Simulation summary

When L21 Co2MnSb is calculated with PBE (remark: doubtful), the density ρ is 8.981 g cm⁻³. When GdOs2Si2 (I4/mmm) is calculated with PBEsol, the density ρ is 11.89 g cm⁻³, the avg. NN distance r_NN is 2.543 Å, the unit-cell edge length a is 4.134 Å, the length of lattice vector c is 9.704 Å and the average of the 4 shortest interatomic distances from the Os site is 2.385 Å. We ran PBEsol on MnGa4 (Im-3m) (+1.2% biaxial strain in the (001) plane) and found that its density ρ is 6.433 g cm⁻³, its avg. NN distance r_NN is 2.410 Å, its minimum first-shell coordination distance d_min of Mn is 2.410 Å, its largest Mn–ligand distance in the first coordination shell is 2.410 Å and its lattice strain perpendicular to the (001) planes is -0.772 %. When SnSi7 (Pm) is calculated with PBE, the density ρ is 2.959 g cm⁻³, the avg. NN distance r_NN is 2.393 Å, the unit-cell edge length a is 6.535 Å, the unit-cell edge length b is 3.947 Å, the length of lattice vector c is 6.860 Å and the lattice angle β of the conventional cell is 90.01 °. When BiNbN2Cl2 (Cmmm, no. 65) is calculated with PBE, the density ρ is 5.764 g cm⁻³, the avg. NN distance r_NN is 2.260 Å, the unit-cell edge length a is 7.203 Å, the unit-cell edge length b is 10.02 Å, the length of lattice vector c is 3.201 Å and the average of the 4 shortest interatomic distances from the Nb site is 2.055 Å. We ran r²SCAN on Nb3AsP2 (Cm, no. 8) (Cm site ordering, fraction of unlike pairs = 25%) and found that its density ρ is 6.986 g cm⁻³, its avg. NN distance r_NN is 2.547 Å, its unit-cell edge length a is 12.03 Å, its unit-cell edge length b is 3.374 Å, its length of lattice vector c is 10.14 Å and its lattice angle β of the conventional cell is 106.2 °. We ran PBE on MnFePt2 (P4/mmm, no. 123) (remark: not the ground state) and found that its density ρ is 14.35 g cm⁻³, its avg. NN distance r_NN is 2.695 Å, its unit-cell edge length a is 2.804 Å, its length of lattice vector c is 7.374 Å and its average of the 12 shortest interatomic distances from the Pt site is 2.740 Å. When InGaNSb (Pmn2_1, no. 31) is calculated with PBEsol, the density ρ is 6.916 g cm⁻³, the avg. NN distance r_NN is 2.240 Å, the unit-cell edge length a is 3.230 Å, the unit-cell edge length b is 8.994 Å, the length of lattice vector c is 5.295 Å and the average of the 4 shortest interatomic distances from the N site is 2.044 Å. When La2YAlO6 (Pm, no. 6) is calculated with PBE, the density ρ is 4.711 g cm⁻³, the avg. NN distance r_NN is 2.054 Å, the unit-cell edge length a is 5.896 Å, the unit-cell edge length b is 3.865 Å, the length of lattice vector c is 8.115 Å and the lattice angle β of the conventional cell is 111.0 °. We ran PBEsol on RbNaO (P4/nmm, no. 129) and found that its density ρ is 3.072 g cm⁻³, its avg. NN distance r_NN is 2.341 Å, its unit-cell edge length a is 4.576 Å, its length of lattice vector c is 6.426 Å and its average distance from the Na site to the atoms in its nearest-neighbour shell is 2.134 Å. When ZrMoCN (R3m, no. 160) is calculated with PBE, the density ρ is 7.822 g cm⁻³, the avg. NN distance r_NN is 2.212 Å, the unit-cell edge length a is 3.182 Å, the length of lattice vector c is 15.48 Å and the average of the 6 shortest interatomic distances from the Zr site is 2.270 Å. We ran PBEsol on Sc2InY2N5 (R-3m, no. 166) and found that its density ρ is 5.918 g cm⁻³, its avg. NN distance r_NN is 2.314 Å, its unit-cell edge length a is 3.312 Å, its length of lattice vector c is 40.10 Å and its average of the 6 shortest interatomic distances from the Y site is 2.384 Å.